Calculated properties

Compound; System; Method; d(Co-O) of the new bond, product [Å]
α-cristobalite SiO2(101) with single silanols (one OH per surface Si) at 4.9 per nm²; reaction O-H* + Co(acac)3 → O-Co(acac)2* + Hacac (first ligand exchange), surface cell area 1.63 nm²; r²SCAN+rVV10; 1.84